At the r2SCAN level, Zn4AsPN6 (Cm) shows a density of 5.702 g/cm³, a mean distance to the nearest neighbour of 1.795 Å, a lattice constant a of 5.511 Å, a lattice constant b of 9.457 Å, a lattice constant c of 5.046 Å and a β of the conventional cell of 90.32 °.

At the PBEsol level, GaCdCuTe3 (Cm) shows a density of 5.985 g/cm³, a mean distance to the nearest neighbour of 2.597 Å, a lattice constant a of 14.40 Å, a lattice constant b of 4.345 Å, a lattice constant c of 6.165 Å and a β of the conventional cell of 115.3 °.

According to r2SCAN, Ta2W2Nb (C2/m) has a density of 16.05 g/cm³, a mean distance to the nearest neighbour of 2.760 Å, a lattice constant a of 13.34 Å, a lattice constant b of 4.556 Å, a lattice constant c of 2.829 Å and a β of the conventional cell of 98.03 °.

According to HSE06, CdLi2I4 (P-42m) has a density of 3.986 g/cm³, a mean distance to the nearest neighbour of 2.784 Å, a lattice constant a of 6.489 Å, a lattice constant c of 6.272 Å and a mean distance from the Li site to its 4 nearest neighbours of 2.778 Å.

According to r2SCAN, Al2NP (Pmm2) has a density of 2.798 g/cm³, a mean distance to the nearest neighbour of 2.040 Å, a lattice constant a of 3.447 Å, a lattice constant b of 10.89 Å, a lattice constant c of 4.692 Å and a mean distance from the Al site to its first shell of neighbours of 2.082 Å.

According to r2SCAN+D3(BJ), CuGaSTe (P-3m1) has a density of 5.302 g/cm³, a mean distance to the nearest neighbour of 2.396 Å, a lattice constant a of 3.686 Å, a lattice constant c of 15.60 Å and a mean distance from the Cu site to its 4 nearest neighbours of 2.462 Å.

According to r2SCAN, TlKGe (P-6m2) has a density of 5.216 g/cm³, a mean distance to the nearest neighbour of 3.048 Å, a lattice constant a of 4.616 Å, a lattice constant c of 5.454 Å and a mean distance from the Tl site to its 3 nearest neighbours of 2.665 Å.

At the HSE06 level, gallium sesquiselenide (Ga2Se3) (Cm) shows a density of 4.417 g/cm³, a mean distance to the nearest neighbour of 2.373 Å, a lattice constant a of 17.06 Å, a lattice constant b of 3.866 Å, a lattice constant c of 9.448 Å and a β of the conventional cell of 114.7 °.